Calculated properties

4H-SiC(0001) with a single hydrogen atom chemisorbed on each first-layer Si atom, etch step (*C)3Si• + COF2(g) → (*C)3SiF + COF(g) (the dangling bond taking F from COF2), simulation cell of 0.98 nm² | RPBE//r²SCAN+rVV10 (remark: not checked against measurements; on the hexagonally stacked one of this polytype's two terraces) | energy of adsorption before reaction (negative = favourable) 0.06 eV | reaction energy from separated reactants to separated products -1.13 eV | relative energy of the adsorbed product state (separated reactants = 0) -1.10 eV | desorption energy E_des of the volatile product -0.03 eV
(0001) face of beta-Si₃N₄ carrying 6.0 OH and 6.0 NH groups per square nanometer, etch step (*N)SiF3 + HCl(g) → *NH + SiClF3(g) (HCl breaking the last Si-N back bond; once the site has reacted with 2 HF), simulation cell of 1.50 nm² | r²SCAN+rVV10 (remark: not checked against measurements; a proton is already shared or passed in the adsorbed state; other bonds change too; the reference surface relaxed to a lower form; the surface is metastable, as it has a lower form) | energy of adsorption before reaction (negative = favourable) -0.95 eV
α-cristobalite SiO₂(101) slab with 4.9 single Si–OH groups per square nanometer of surface, reaction La-O-H* + SiH3(NiPr2) → La-O-SiH3* + HNiPr2 (next cycle's ligand exchange; following O-H* + LaCp3 → O-La(C5H5)2* + CpH and then O-La(C5H5)2* + H2O → O-La(C5H5)(OH)* + CpH and then O-La(C5H5)(OH)* + H2O → O-La(OH)2* + CpH; the grafted La is bonded to two O and two OH of the surface), in-plane supercell area of 1.63 nm² | r²SCAN+rVV10 (remark: not checked against measurements; the reference surface relaxed to a lower form; the starting fragment isn't quite the equation's) | pre-reaction adsorption energy (negative = energetically favorable) -1.14 eV | reaction energy from separated reactants to separated products -0.54 eV | energy of reaction ΔEr at the most favourable site studied (reactants and products both separated) -0.67 eV | relative energy of the adsorbed product state before desorption (separated reactants = 0) -1.30 eV | volatile by-product desorption energy 0.76 eV
hydroxylated bixbyite In₂O₃(111) with 3.4 bridging OH/nm², reaction O-H* + InI3 → O-InI2* + HI (first ligand exchange), A = 1.78 nm² per surface cell | ωB97M-V//r²SCAN+rVV10 (remark: not checked against measurements) | ΔE_ads before reaction (negative if bound) -2.58 eV | reaction energy from separated reactants to separated products -0.33 eV | energy of reaction from isolated reactants to isolated products, at the best site identified -0.42 eV
GaAs(110) clean surface, reaction H2O(g) → OH* + H* (dissociative adsorption; OH goes to the Ga atom and H to the As atom) at two top atoms that face each other across a trough (bare Ga and bare As), A = 1.35 nm² per surface cell | RPBE//r²SCAN+rVV10 (remark: not checked against measurements) | ΔE_ads before reaction (negative if bound) -0.41 eV | E_rxn (product vs. separated reactants) 0.29 eV
hydrogen-terminated Si(001)-2×1 surface, reaction CH3(g) + H* → CH4(g) (abstraction by a radical) at a surface Ge atom next to Si, in-plane supercell area of 2.36 nm² | RPBE//r²SCAN+rVV10 (remark: not checked against measurements) | pre-reaction adsorption energy (negative = energetically favorable) 0.13 eV | reaction energy from separated reactants to separated products -1.62 eV | relative energy of the adsorbed product state before desorption (separated reactants = 0) -1.50 eV | volatile by-product desorption energy -0.12 eV
I-terminated Si(100)-(2×1), one I per dimer atom, etch step (*Si)2(*SiI)SiI + Br(g) → (*Si)2SiIBr + *SiI• (Br• breaking the Si-Si dimer bond), surface area of 1.18 nm² per cell | RPBE//r²SCAN+rVV10 (remark: not checked against measurements; includes the strain of a crowded layer; without the halogen atom's spin-orbit coupling) | adsorption energy of the reactant in the initial state, negative when bound -0.52 eV
uncovered GaN (101̄0) crystal face, etch step SF6(g) → F (on 1 Ga) + SF5 (on 1 N) (SF6 breaking its S-F bond), simulation cell of 0.99 nm² | RPBE//r²SCAN+rVV10 (remark: not checked against measurements) | energy of adsorption before reaction (negative = favourable) 0.26 eV | energy of reaction (infinitely separated reactants to product) -1.00 eV
otherwise H-covered C(001)-2×1 (diamond), reaction C2H2(g) → C2H2* (addition to dangling bonds; one C atom bonds to each site) at the two atoms of one dimer (bare C and bare C), A = 1.01 nm² per surface cell | RPBE//r²SCAN+rVV10 (remark: not checked against measurements) | ΔE_ads before reaction (negative if bound) 0.01 eV | E_rxn (product vs. separated reactants) -2.89 eV
Ge(100)-(2×1), with one I on each dimer atom, etch step (*Ge)2(*GeI)GeI + I(g) → (*Ge)2GeI2 + *GeI• (I• breaking the Ge-Ge dimer bond), 1.28 nm² cell | HSE06-D3(BJ)//r²SCAN+rVV10 with a ωB97M-V cluster correction (remark: not checked against measurements; without the halogen atom's spin-orbit coupling) | adsorption energy of the reactant in the initial state, negative when bound -0.33 eV
InAs(110) clean surface, reaction PH3(g) → PH2* + H* (dissociative adsorption; PH2 goes to the In atom and H to the As atom) at two bonded surface atoms (bare In and bare As), A = 1.57 nm² per surface cell | ωB97M-V//r²SCAN+rVV10 (remark: not checked against measurements) | ΔE_ads before reaction (negative if bound) -0.69 eV | E_rxn (product vs. separated reactants) -0.49 eV
H-covered Ge(001)-2×1, reaction Ge2H6(g) + H* → GeH3* + GeH4(g) (exchange with a surface group; the molecule's Ge atom gives one of its own H atoms to the leaving group, and takes the surface's) at a surface Sn atom next to Ge, 2.56 nm² cell | ωB97M-V//r²SCAN+rVV10 (remark: not checked against measurements) | ΔE_ads before reaction (negative if bound) -0.47 eV | energy of reaction from isolated reactants to isolated products, at the best site identified -0.38 eV
pristine β-Ga₂O₃(010), ligand transfer O* + BF3 → O-BF2* + F*, which hands F to a top Ga atom (originally bonded to 3 O), surface area of 1.37 nm² per cell | RPBE//r²SCAN+rVV10 (remark: not checked against measurements; the surface is metastable, as it has a lower form) | adsorption energy of the reactant in the initial state, negative when bound -1.26 eV | product energy with respect to the separated reactants -1.78 eV
InN(101̄0) clean surface, reaction NH2N(CH3)2(g) → NH2* + N(CH3)2* (dissociative adsorption; NH2 goes to the In atom and N(CH3)2 to the N atom) at two bonded surface atoms (bare In and bare N), A = 1.61 nm² per surface cell | HSE06-D3(BJ)//r²SCAN+rVV10 (remark: not checked against measurements; a carrier lies partly on the slab's underside) | ΔE_ads before reaction (negative if bound) -2.01 eV | E_rxn (product vs. separated reactants) -2.24 eV
amorphous InGaZnO4 with 6.9 OH per nm², reaction O-H* + InMe2(dmp) → O-InMe(dmp)* + CH4 (first ligand exchange; dmp = 3-dimethylaminopropyl), 1.16 nm² cell | RPBE//r²SCAN+rVV10 (remark: not checked against measurements; a bond of the adsorbed molecule has already changed; includes a rearrangement of the surface; one patch of a glass that a learned potential made) | pre-reaction adsorption energy (negative = energetically favorable) 0.27 eV
fluorinated m-ZrO₂(1̄11) with 18.0 F/nm², ligand transfer F* + B(CH3)3 → CH3* + BF(CH3)2, which hands CH3 to a top Zr atom (originally bonded to 5 F and 3 O), surface area of 1.33 nm² per cell | HSE06-D3(BJ)//r²SCAN+rVV10 (remark: not checked against measurements; the starting site has a lower form; the surface is metastable, as it has a lower form) | adsorption energy of the reactant in the initial state, negative when bound -0.46 eV | reaction energy from the separated reactants to the separated products 0.63 eV | reaction energy with products still adsorbed, relative to the separated reactants 0.50 eV | ΔE_des of the gaseous product 0.13 eV